{"compound": "Al8 Co1 Fe1 Ti2", "space_group": "#139", "system": "on the lattice of Mn2FeCoAl8", "method": "DFT (r2SCAN)", "net magnetic moment μ [Bohr magnetons per atom]": 0.1}
{"compound": "N4 Sc3 V1", "space_group": "#65", "method": "DFT (r2SCAN)", "net magnetic moment μ [Bohr magnetons per atom]": 0.2}
{"compound": "Cr2InB", "space_group": "P63/mmc", "system": "on the lattice of Cr2AlB", "method": "DFT (r2SCAN)", "net magnetic moment μ [Bohr magnetons per atom]": 0.3}
{"compound": "Rh3NiGa2", "space_group": "P-3m1", "method": "vdW-DF2", "net magnetic moment μ [Bohr magnetons per atom]": 0.2}
{"compound": "Cr1 Cu1 O2", "space_group": "#63", "method": "optPBE-vdW", "net magnetic moment μ [Bohr magnetons per atom]": 0.0}
{"compound": "O6 Ru2 Si1", "space_group": "#162", "method": "hybrid DFT (HSE06)", "net magnetic moment μ [Bohr magnetons per atom]": 0.4}
{"compound": "Br4 O4 Sc3 V1", "space_group": "#42", "method": "HSE06+D3(BJ)", "net magnetic moment μ [Bohr magnetons per atom]": 0.2}
{"compound": "Co1 Ge1 Ti1", "space_group": "#189", "system": "-2.4% uniaxial strain along [11-20]", "method": "r2SCAN+rVV10", "net magnetic moment μ [Bohr magnetons per atom]": 0.2}